When Ge2 O8 Si1 Sn1 (space group Pmmm, No. 47) is calculated with DFT-PBE, the E_f is -1.77 eV per atom.
We ran PET-MAD-S 1.6 (machine-learned potential) on AlGa2PAs2 (space group P1) and found that its E_f is -0.52 eV per atom.
When an atomically thin sheet of orthorhombic GeS (1L nanosheet) is calculated with rev-vdW-DF2, the E_f is -0.27 eV per atom.
We ran DFT (LDA) on an atomically thin sheet of Sb2 Se2 Sn1 Te2 (space group R3m, No. 160) (1L nanosheet) and found that its E_f is -0.17 eV per atom.